GW (G₀W₀@r²SCAN) predicts that tetragonal BaBiSe<sub>2</sub>F [P4/nmm] (+1% axial strain in the [110] direction) has a computed band gap of 1.1 eV.

r2SCAN predicts that trigonal Ni<sub>3</sub>PdAu<sub>4</sub>Bi<sub>8</sub> [P-3m1] has a DOS within ~0.4 eV of E<sub>F</sub> of 0.456 states/eV per atom.

r2SCAN gives tetragonal In<sub>2</sub>O<sub>2</sub>Te [I4/mmm] (remark: doubtful: the cell is unstable against strain in DFT) a second-order elastic constant C<sub>11</sub> of 147.0 GPa, a second-order elastic constant C<sub>12</sub> of 104.2 GPa, a second-order elastic constant C<sub>13</sub> of 38.96 GPa, a second-order elastic constant C<sub>33</sub> of 108.6 GPa and a second-order elastic constant C<sub>44</sub> of -33.47 GPa.

HSE06 predicts that tetragonal Cr<sub>2</sub>NiCu [P4/mmm] (remark: doubtful: it includes the strain energy of another functional's geometry) has a formation enthalpy of 0.3 eV/atom.

SOGGA predicts that trigonal CsMoSO<sub>6</sub> [P312] has a DOS within ~0.2 eV of E<sub>F</sub> of 0.255 states/eV per atom, a spin polarisation in the vicinity of the Fermi level of 12.24 % and a largest local spin magnetic moment μ<sub>spin</sub> of 0.160 μB.

HSE06 gives monoclinic Al<sub>5</sub>Ga<sub>3</sub>Sb<sub>4</sub>As<sub>4</sub> [Cm] a volume of 27 Å³ per atom.

r2SCAN gives okayamalite (Ca<sub>2</sub>B<sub>2</sub>SiO<sub>7</sub>) a formation enthalpy of -3.1 eV/atom.

MACE-MPA-0 (machine-learned potential) predicts that monoclinic Ba<sub>2</sub>Ca<sub>4</sub>Si<sub>3</sub>GeO<sub>14</sub> [Pm] has a volume of 16 Å³ per atom.

MGGAC gives BaVMnP2 [I-4m2] (remark: doubtful) a DOS within ~0.2 eV of E<sub>F</sub> of 0.292 states/eV per atom, a spin polarisation in the vicinity of the Fermi level of -60.94 % and a largest local spin magnetic moment μ<sub>spin</sub> of 3.492 μB.

r2SCAN gives trigonal RbTlZn<sub>2</sub>P<sub>2</sub> [P-3m1] a VRH shear modulus G of 28.35 GPa, a Young's modulus (Voigt–Reuss–Hill average) of 70.12 GPa, a second-order elastic constant C<sub>11</sub> of 117.8 GPa, a second-order elastic constant C<sub>12</sub> of 37.82 GPa and a second-order elastic constant C<sub>13</sub> of 15.86 GPa.

MS1 predicts that cubic HfTaIr<sub>6</sub> [Fm-3m] (remark: doubtful: it includes the strain energy of another functional's geometry) has a formation enthalpy of -0.8 eV/atom.

LDA predicts that cubic Mn<sub>3</sub>Ge [Pm-3m] (collinear up-up-down state) has a volume of 12 Å³ per atom.

PBEsol gives trigonal LaPtGaO<sub>6</sub> [P312] a formation enthalpy of -1.7 eV/atom.

PBEsol gives tetragonal ZrGeO<sub>4</sub> (zirconium germanate) [I-4m2] an ε<sub>s</sub> of 13.

PBEsol+D3(BJ) predicts that InGaAl8As4P6 [Pm] (+1.5% biaxial strain in the (001) plane) has a computed E<sub>g</sub> (direct) of 1.367 eV.

r²SCAN0 gives tetragonal K<sub>2</sub>LiScBr<sub>6</sub> [I4/m] (+1.5% (001) biaxial strain) a computed band gap of 5.6 eV.